DFT results

Crystal; System; Theory; Remark; Standard reduction potential vs SHE [V]
the aqueous half-reaction [PtCl2(OH)2(H2O)2] + 2 H⁺ + 2 e⁻ ⇌ [PtCl2(H2O)2] + 2 H2O; -; PBE0-D3(BJ)/SMD//B3LYP-D4 with no outer waters; "the same calculation in ωB97M-V/SMD missed its lab check; the method's mean absolute error on like measurements is 0.38 V"; 1.18
the aqueous half-reaction [MoO2F3(H2O)]⁻ + H⁺ + e⁻ ⇌ [MoOF3(OH)(H2O)]⁻; -; r2SCAN-D4/SMD//B3LYP-D4 with no outer waters; "the same calculation in ωB97M-V/SMD missed its lab check; the method's mean absolute error on like measurements is 0.26 V"; -0.17
aqueous half-reaction [VOF3(H2O)2] + e⁻ ⇌ [VOF3(H2O)]⁻ + H2O; -; PBE0-D3(BJ)/SMD//B3LYP-D4 with no outer waters and a literature proton hydration energy; "the same calculation in ωB97M-V/SMD missed its lab check; the method's mean absolute error on like measurements is 0.38 V"; 1.02
aqueous half-reaction [MoO2Cl2(OH)(H2O)]⁻ + e⁻ ⇌ [MoO2Cl2(OH)]²⁻ + H2O; -; ωB97M-V/SMD//B3LYP-D4 with 12 explicit outer waters; the method's mean absolute error on like measurements is 0.19 V; 0.00
aqueous half-reaction [Cu(CH2N5)(H2O)5]⁺ + e⁻ ⇌ [Cu(CH2N5)(H2O)] + 4 H2O; ligand, in any protonation state: 5-aminotetrazolate; ωB97M-V/SMD//B3LYP-D4 with no outer waters and a literature proton hydration energy; "this method missed its lab check; the method's mean absolute error on like measurements is 0.49 V"; 0.82
aqueous half-reaction [CoCl3(H2O)3] + e⁻ ⇌ [CoCl3(H2O)3]⁻; -; LC-ωPBE-D3(BJ)/SMD//B3LYP-D4 with no outer waters and a literature proton hydration energy; "the same calculation in ωB97M-V/SMD missed its lab check; the method's mean absolute error on like measurements is 0.44 V"; 1.74
aqueous half-reaction [IrCl(H2O)5]³⁺ + e⁻ ⇌ [IrCl(H2O)5]²⁺; -; PBE0-D3(BJ)/SMD//B3LYP-D4 with 12 explicit outer waters; the method's mean absolute error on like measurements is 0.19 V; 1.80
aqueous half-reaction [MoO2Cl2(OH)(H2O)]⁻ + H⁺ + e⁻ ⇌ [MoOCl2(OH)2(H2O)]⁻; -; r2SCAN-D4/SMD//B3LYP-D4 with 12 explicit outer waters; the method's mean absolute error on like measurements is 0.30 V; 0.01